Formula, Symmetry, Theory, Remark, E_f [eV per atom]
KLi2CuO2, "I4mm, No. 107", MS2, doubtful: it includes the strain energy of another functional's geometry, -1.26
Ge4WZrO8, "P2/m, No. 10", RPBE, doubtful: it includes the strain energy of another functional's geometry, -1.51
niobium diarsenide, "I4/mmm, No. 139", SevenNet-l3i5 (machine-learned potential), doubtful: it relaxed to a cell whose proportions differ from the given one's by over 8%, -0.42
Pb4CdSe3Te2, "Cm, No. 8", PET-OMAD-S (machine-learned potential), -, -0.44
BaLa2Cu2O6, "I4/mmm, No. 139", PBE+D3, -, -2.26
Ta2WC3, "Immm, No. 71", DFT-PBEsol, -, -0.40
LaTl2, "P63/mmc, No. 194", RPBE, -, -0.25
La2CoCuSb4, P-4m2, PET-OMat-S (machine-learned potential), -, -0.66
Au3Si, "Fm-3m, No. 225", DFT-r2SCAN, -, 0.24
Al7P3As2Sb2, R3m, revTPSS, doubtful: it includes the strain energy of another functional's geometry, -0.35
AgAl2NbCo8, "P3m1, No. 156", DFT-r2SCAN, doubtful: it includes the strain energy of another functional's geometry, -0.05
Ba3Ti2PbO9, Amm2, SevenNet-l3i5 (machine-learned potential), -, -2.60
MoPdGe, "P4/nmm, No. 129", DFT (LDA), doubtful: it includes the strain energy of another functional's geometry, -0.12
In7GaTe4Se4, Pm, rev-vdW-DF2, -, -0.37
Au2PCl, "R3m, No. 160", PBEsol+D4, -, 0.07
InGaBiI, P63mc, r2SCAN+D3(BJ), doubtful: it includes the strain energy of another functional's geometry, -0.14